Computed values

## ordered Mg0.5Zn0.5SnAs2 (I-4, #82), (101) slab, a half layer of As termination above Mg, from the bulk band edges
r2SCAN+rVV10 results
IP: 4.54 eV

## ordered AuIn0.5Al0.5Te2 (I-4, #82), (102) slab, Au2InAlTe3 termination above Te, from the bulk band edges
HSE results
IP: 5.26 eV

## Cu6SnWSe8 (F-43m, #216), (110) slab, a half layer of Cu4Se4 termination above Cu2SnWSe4, from the bulk band edges
r²SCAN results
IP: 4.92 eV

## LiSr3IrO6 (C2/c, #15), (110) slab, Sr termination above O, from the bulk band edges
HSE results
IP: 3.05 eV

## Mg6HfS8 (Fm-3m), (210) surface, ending in Mg2S2 (out of Mg2HfS4) over Mg4S4, from the bulk band edges
HSE results
IP: 6.34 eV

## AgCuIn2Te4 (I-4, #82), (110) slab, Te termination above AgIn, from the bulk band edges
r2SCAN+rVV10 results
IP: 4.97 eV

## Cu2CdGeTeSe3 (Cm, #8), (001) slab, a half layer of Cu termination above TeSe, from the bulk band edges
r2SCAN+rVV10 results
IP: 4.58 eV

## Ba2CaMgAl2F14 (C2/c), (310) surface, ending in 3 F over 2 F, from the bulk band edges
r²SCAN results
IP: 9.24 eV

## Ge5Te4S (Imm2), (010) surface, ending in GeTe over GeTe, from the bulk band edges
HSE results
IP: 4.41 eV

## HgCd2Te2Se (Cmc21, #36), (100) slab, HgSe termination above Cd, from the bulk band edges
HSE results
IP: 5.73 eV

## K3Ta2AsS11 (Cc, #9), (110) slab, S termination above KAsS, from the bulk band edges
HSE results
IP: 5.97 eV

## hibonite (calcium hexaaluminate), (10-10) slab, Ca (out of CaAl6O2) termination above O, a half layer of O, Al6O2 (out of CaAl6O2) and 2 O, from the bulk band edges
HSE results
IP: 7.42 eV